| compound | theory | remark | log10 k∞ (s⁻¹) at 200 °C | log10 k∞ (s⁻¹) at 300 °C | log10 k∞ (s⁻¹) at 400 °C |
|---|---|---|---|---|---|
| gas-phase reaction TaF4(NEt2) → TaHF4 + EtN=CHMe | transition-state theory on ωB97M-V//PBE0-D3(BJ) | not checked against measurements; the saddle lies below the separated products | -5.6 | -2.3 | 0.0 |